First-principles data

Ag (111) [Fm-3m] on a KAlF4 (001) [P4/mbm] substrate / r²SCAN+rVV10 (remark: this method failed a lab check: work of separation) / interface separation energy 0.187 J m⁻²
R-3c Ni3C(01-12) on Fm-3m Cu(111) / r²SCAN+rVV10 / interface separation energy 3.91 J m⁻² / minimum interfacial distance 2.38 Å / contact potential difference -0.0179 eV
NbRh3 (100) [Pm-3m] on a TiN (100) [Fm-3m] substrate / r²SCAN+rVV10 / interface separation energy 2.63 J m⁻² / minimum interfacial distance 2.29 Å / contact potential difference 1.85 eV
BaWO4 (001) [I41/a] on an InP (100) [F-43m] substrate / r²SCAN+rVV10 / interface separation energy 0.812 J m⁻² / minimum interfacial distance 2.37 Å / interface dipole Δ -0.884 eV
NiSi (011) [Pnma] on a NbTe4 (100) [P4/mcc] substrate / r²SCAN+rVV10 / interface separation energy 0.913 J m⁻² / minimum interfacial distance 2.48 Å / contact potential difference -0.0624 eV
Pnma Rb2ZnCl4(001) on Pmn21 Cu2ZnSiS4(010) / r²SCAN+rVV10 / interface separation energy 0.224 J m⁻² / minimum interfacial distance 2.47 Å / interface dipole Δ -0.910 eV
MgTe2O5 (010) [Pbcn] on a MoTe2 (0001) [P63/mmc] substrate / r²SCAN+rVV10 / interface separation energy 0.349 J m⁻² / minimum interfacial distance 3.12 Å / interface dipole Δ 0.184 eV
SnO2 (110) [P42/mnm] on an Ag3PS4 (100) [Pmn21] substrate / r²SCAN+rVV10 / interface separation energy 0.887 J m⁻² / minimum interfacial distance 2.24 Å / interface dipole Δ 0.639 eV
HoRh (111) [Pm-3m] on a Co (0001) [P63/mmc] substrate / r²SCAN+rVV10 / interface separation energy 3.55 J m⁻² / minimum interfacial distance 2.51 Å / contact potential difference -1.03 eV
P6/mmm YCu5(0001) on Fm-3m CaF2(111) / r²SCAN+rVV10 (remark: this method failed a lab check: work of separation) / interface separation energy 0.768 J m⁻²
GaN (110) [F-43m] on a Pb2O3 (100) [P21/c] substrate / r²SCAN+rVV10 / interface separation energy 1.15 J m⁻² / minimum interfacial distance 1.94 Å / interface dipole Δ 0.882 eV
SnTe (100) [Fm-3m] on a GeAsSe (001) [Pnna] substrate / r²SCAN+rVV10 / interface separation energy 0.295 J m⁻² / minimum interfacial distance 3.48 Å / interface dipole Δ -0.0354 eV
Pt (111) [Fm-3m] on a SrMg (111) [Pm-3m] substrate, lattice match 4 / r²SCAN+rVV10 / interface separation energy 3.50 J m⁻² / minimum interfacial distance 2.52 Å / contact potential difference 2.75 eV
Au (111) [Fm-3m] on a Sr4As2O (101) [I4/mmm] substrate, lattice match 2 / r²SCAN+rVV10 (remark: this method failed a lab check: work of separation) / interface separation energy 1.38 J m⁻²
MgGeN2 (010) [Pna21] on a MoSe2 (0001) [P63/mmc] substrate / r²SCAN+rVV10 / interface separation energy 0.359 J m⁻² / minimum interfacial distance 3.19 Å / interface dipole Δ -0.0695 eV
Sc2O2S (0001) [P63/mmc] on a NaScO2 (10-14) [R-3m] substrate, lattice match 2 / r²SCAN+rVV10 / interface separation energy 1.21 J m⁻² / minimum interfacial distance 2.04 Å / interface dipole Δ 1.69 eV
Al (111) [Fm-3m] on a Nb3Si2 (100) [P4/mbm] substrate, lattice match 4 / r²SCAN+rVV10 / interface separation energy 3.23 J m⁻² / minimum interfacial distance 2.46 Å / contact potential difference 0.734 eV
Ti3Al (10-10) [P63/mmc] on a RuAl (100) [Pm-3m] substrate / r²SCAN+rVV10 / interface separation energy 6.68 J m⁻² / minimum interfacial distance 2.41 Å / contact potential difference -0.824 eV
I4/mmm Ba2ZrO4(001) on P4mm BaTiO3(110), fit 2 / r²SCAN+rVV10 / interface separation energy 0.647 J m⁻² / minimum interfacial distance 2.55 Å / interface dipole Δ -1.13 eV
CuPd(110) on Ca-ended CaTiO3(010) (orthorhombic perovskite structure) / r²SCAN+rVV10 (remark: this method failed a lab check: a work of adhesion's change between two substrates) / work of interfacial separation per unit area 1.15 J m⁻² / work of adhesion (capped at twice the metal surface energy) 1.15 J m⁻² / wetting angle 114 degrees
Pm-3m ScPt(110) on P212121 BaSiO3(001), fit 2 / r²SCAN+rVV10 (remark: this method failed a lab check: work of separation) / interface separation energy 1.47 J m⁻²
Mg2Ge (110) [Fm-3m] on a CdSe (110) [F-43m] substrate, lattice match 2 / r²SCAN+rVV10 / interface separation energy 0.888 J m⁻² / minimum interfacial distance 2.52 Å / interface dipole Δ -0.609 eV
Cu2HgGeS4 (110) [I-42m] on a CdTe (110) [F-43m] substrate / r²SCAN+rVV10 / interface separation energy 0.418 J m⁻² / minimum interfacial distance 2.49 Å / interface dipole Δ 0.734 eV
AlSb (110) [F-43m] on an IrAs3 (110) [Im-3] substrate / r²SCAN+rVV10 / interface separation energy 1.69 J m⁻² / minimum interfacial distance 2.50 Å / interface dipole Δ 0.238 eV